Calculated properties

β-Si3N4(0001) with 6.0 NH2 and 6.0 NH per nm², C atom (in C5HF6O2, which has no bond to the surface; bonded to O and 2 C; one of 2 alike) of reacted hexafluoroacetylacetone (enol) (split into C5HF6O2 (with no bond to the surface) and H (on N)), coverage 0.67 per nm² by r²SCAN on r²SCAN+rVV10 geometries (remark: other products may be lower) => Bader charge of C (ground state) 0.91 e
pristine C54 TiSi$_2$(001), C atom (bonded to 2 C and F) of intact adsorbed hexafluorobutadiene, 0.64 nm⁻² coverage by r²SCAN on r²SCAN+rVV10 geometries (remark: the thin slab distorts; the surface is metastable, as it has a lower form; at best metastable, as a reacted form is lower) => Bader charge of C (ground state) 0.85 e, Bader charge of C (with the core hole, counting its charge) -0.54 e, adsorbate's gain of Bader electrons with the core hole (which overstates the charge transfer) 0.87
bare W(110), C atom (bonded to H, N and C, and to W of the surface; one of 2 alike) of intact adsorbed pyrrole, coverage 0.88 per nm² by r²SCAN on r²SCAN+rVV10 geometries => Bader charge of C (ground state) 0.04 e, Bader charge of C (with the core hole, counting its charge) -0.83 e, adsorbate's gain of Bader electrons with the core hole (which overstates the charge transfer) 0.80
Ru(0001) surface with a 1/4 ML p(2×2) oxygen adlayer in hcp hollow sites, C atom (in CH3In; bonded to 3 H and In) of reacted InMe3 (split into CH3In (on Ru) and 2 × CH3 (on Ru)), 0.99 nm⁻² coverage by r²SCAN on r²SCAN+rVV10 geometries (remark: other products may be lower) => Bader charge of C (ground state) -0.42 e, Bader charge of C (with the core hole, counting its charge) -1.19 e, adsorbate's gain of Bader electrons with the core hole (which overstates the charge transfer) 0.82
hydroxylated ($\bar{1}$11) surface of monoclinic HfO$_2$ with 2.3 terminal and 2.3 bridging OH groups per nm², C atom (bonded to H and 2 C; one of 5 alike) of intact adsorbed SiPh(OMe)3, 0.76 nm⁻² coverage by r²SCAN on r²SCAN+rVV10 geometries => Bader charge of C (ground state) -0.09 e, Bader charge of C (with the core hole, counting its charge) -1.24 e, adsorbate's gain of Bader electrons with the core hole (which overstates the charge transfer) 0.10, range of the initial-state C 1s shifts over the like atoms (highest less lowest) 0.17 eV
α-cristobalite SiO2(101) with 4.9 single silanols per nm², C atom (in C7H11Ru; bonded to H, 2 C and Ru) of the adsorbed product of the step O-H* + Ru(EtCp)(dmpd) → O-Ru(dmpd)* + EtCpH (dmpd = 2,4-dimethylpentadienyl), coverage 0.61 per nm² by r²SCAN on r²SCAN+rVV10 geometries (remark: the product may have lower forms) => Bader charge of C (ground state) -0.12 e, Bader charge of C (with the core hole, counting its charge) -1.20 e, adsorbate's gain of Bader electrons with the core hole (which overstates the charge transfer) 0.18
Ir(111) surface with a 1/4 ML (2×2) oxygen overlayer in fcc hollow sites, C atom (bonded to 3 H and C; one of 2 alike) of intact adsorbed iPrOH, 0.98 nm⁻² coverage by r²SCAN on r²SCAN+rVV10 geometries => Bader charge of C (ground state) 0.05 e, range of the initial-state C 1s shifts over the like atoms (highest less lowest) 0.14 eV
Si(100)-(2×1), with one Cl on each dimer atom, C atom (in C3H6O; bonded to O and 2 C, and to Si of the surface) of reacted acetone (inserted into a surface Si-Si bond), coverage 0.85 per nm² by r²SCAN on r²SCAN+rVV10 geometries (remark: other products may be lower) => Bader charge of C (ground state) -0.16 e, Bader charge of C (with the core hole, counting its charge) -0.85 e, adsorbate's gain of Bader electrons with the core hole (which overstates the charge transfer) 0.40
4H-SiC, native carbon interstitial paired with a nitrogen interstitial (C$_{i}$–N$_{i}$), 4H host, complex of charge +1 spanning the Si site (4 C atoms 1.89–1.90 Å away) and the C site (4 Si atoms 1.88–1.90 Å away) by r2SCAN => Bader charge of C (mean over 2 atoms 2.7 Å from the defect's centre) -2.77 e, Bader charge of C (mean over 2 atoms 3.1 Å from the defect's centre) -2.70 e, Bader charge of C (one atom 3.2 Å from the defect's centre) -2.72 e, Bader charge of Si (mean over 2 atoms 3.2 Å from the defect's centre) 2.75 e, Bader charge of C (mean over 2 atoms 3.5 Å from the defect's centre) -2.74 e, Bader charge of Si (one atom 3.9 Å from the defect's centre) 2.73 e
hydroxylated anatase TiO$_2$ (001) facet with 4.7 singly coordinated OH groups per nm², C atom (in C4H12N, which has no bond to the surface; bonded to 3 H and C) of reacted BuNH2 (turned into C4H12N (with H from the slab, with no bond to the surface)), 0.78 nm⁻² coverage by r²SCAN on r²SCAN+rVV10 geometries (remark: the real surface's full reconstruction is left out; other products may be lower) => Bader charge of C (ground state) 0.02 e, Bader charge of C (with the core hole, counting its charge) -1.08 e, adsorbate's gain of Bader electrons with the core hole (which overstates the charge transfer) 0.04
O(2×1)/Mo(110) with threefold-hollow adsorption at θ_O = 0.5, C atom (bonded to O and Co, and to 3 Mo of the surface; one of 2 alike) of intact adsorbed CoCp(CO)2, 0.89 nm⁻² coverage by r²SCAN on r²SCAN+rVV10 geometries => Bader charge of C (ground state) 0.05 e, Bader charge of C (with the core hole, counting its charge) -0.56 e, adsorbate's gain of Bader electrons with the core hole (which overstates the charge transfer) 1.06, range of the initial-state C 1s shifts over the like atoms (highest less lowest) 0.20 eV
gaseous acetylacetone (enol) (Hacac), C atom (bonded to O and 2 C; C-O 1.31 Å, C-C 1.38 to 1.49 Å), isolated gas-phase molecule by r²SCAN on r²SCAN+rVV10 geometries => Bader charge of C (ground state) 0.53 e, Bader charge of C (with the core hole, counting its charge) -0.48 e
gaseous diethyl sulfide (Et2S), C atom (bonded to 2 H, C and S; one of 2 alike), isolated gas-phase molecule by r²SCAN on r²SCAN+rVV10 geometries => Bader charge of C (ground state) -0.08 e, Bader charge of C (with the core hole, counting its charge) -1.12 e
structurally distorted (100)-oriented cubic TaN with a bare surface, C atom (in C3H5O2; bonded to 2 O and C) of reacted EtCOOH (split into C3H5O2 (on Ta) and H (on Ta)), 0.65 nm⁻² coverage by r²SCAN on r²SCAN+rVV10 geometries (remark: the thin slab distorts; the surface is metastable, as it has a lower form; other products may be lower) => Bader charge of C (ground state) 1.61 e, Bader charge of C (with the core hole, counting its charge) 0.37 e, adsorbate's gain of Bader electrons with the core hole (which overstates the charge transfer) 1.01
Al$_2$O$_3$ (amorphous, 7.2 surface OH per nm²), C atom (in a molecule with no bond to the surface; bonded to H and 2 C; one of 2 alike) of intact adsorbed thiophene, 0.90 nm⁻² coverage by r²SCAN on r²SCAN+rVV10 geometries (remark: one small patch, and a learned potential made the glass; the surface is metastable, as it has a lower form; a bond of the surface opens) => Bader charge of C (ground state) -0.01 e, Bader charge of C (with the core hole, counting its charge) -1.24 e, adsorbate's gain of Bader electrons with the core hole (which overstates the charge transfer) 0.08, range of the initial-state C 1s shifts over the like atoms (highest less lowest) 0.26 eV
bare Rh(111), C atom (bonded to O and 2 C, and to Rh of the surface; C-O 1.37 Å, C-C 1.47 to 1.52 Å, C-surface Rh 2.12 Å) of intact adsorbed hexafluoroacetylacetone (enol), coverage 1.01 per nm² by r²SCAN on r²SCAN+rVV10 geometries => Bader charge of C (ground state) 0.60 e, Bader charge of C (with the core hole, counting its charge) -0.44 e, adsorbate's gain of Bader electrons with the core hole (which overstates the charge transfer) 0.88